DFT results

PET-OMat-S (machine-learned potential) run on BaMnSbBi (I4/mmm) (remark: without LO-TO splitting) finished: highest optical phonon frequency at Γ = 189 cm⁻¹
DFT (PBEsol) run on Ni5Hf (F-43m), strained +1.5% in shear between [110] and [001] finished: strain energy Es = 0.904 meV atom⁻¹, shear stress τ = 1.638 GPa
r2SCAN+rVV10 run on Ni6SiS2 (I4mm) finished: calculated VBM–CBM gap = 0.0 eV
hybrid DFT (HSE06) run on cubic RbCdCl3 (Pm-3m) finished: calculated VBM–CBM gap = 2.7 eV
PBE+U run on GaInCu2O4 (P-3m1) finished: atomic volume = 13 A^3/atom
DFT (r2SCAN) run on Li2TaNbO6 (R-3), at 5 GPa (remark: doubtful) finished: hole conductivity effective mass (directional harmonic mean) = 1.737 m_e
DFT (r2SCAN) run on Pb3GeSn2 (P3m1), 6 GPa finished: relative change in volume ΔV/V0 = -11.41 %
PBE+U run on TiVO3 (Pm-3m), 4 GPa finished: net magnetization = 0.6 μ_B/atom
PET-OMat-S (machine-learned potential) run on WNi (P4/mmm), -3.6% biaxial strain in the (001) plane (remark: without LO-TO splitting) finished: highest optical phonon frequency at Γ = 231 cm⁻¹
MACE-MPA-0 (machine-learned potential) run on silver aluminate (P4/mmm) (remark: doubtful: it includes the strain energy of another functional's geometry) finished: enthalpy of formation = -1.5 eV atom⁻¹
DFT (PBE) run on MnCdAsCl (R3m), -1% isotropic strain within the (10-10) plane (remark: not the ground state) finished: calculated VBM–CBM gap = 0.0 eV
DFT (PBEsol) run on MgCd5S6 (P3m1), on the lattice of MgCd5Se6 finished: average nearest-neighbor distance = 2.618 angstrom, average nearest-neighbor distance at the 4-coordinate S site = 2.627 angstrom
MACE-MPA-0 (machine-learned potential) run on Ni3Fe3O8 (Imm2), -1.6% strain applied along the [001] axis finished: strain energy Es = 1.129 meV atom⁻¹, tension-positive uniaxial stress = -2.025 GPa
r2SCAN+D3(BJ)-ATM run on Nb3TaP4 (C2), +3% isotropic strain within the (001) plane finished: strain energy Es = 37.89 meV atom⁻¹, average in-plane stress (σxx + σyy)/2 (tensile > 0) = 12.03 GPa
RPBE run on Sn2Bi3Cu3 (P4mm) finished: density of electronic states g(E) within roughly 0.2 eV on either side of the Fermi level = 0.468 states/eV per atom
DFT (PBEsol) run on Mn6O (P-31m) finished: density of electronic states g(E) within roughly 0.2 eV on either side of the Fermi level = 1.142 states/eV per atom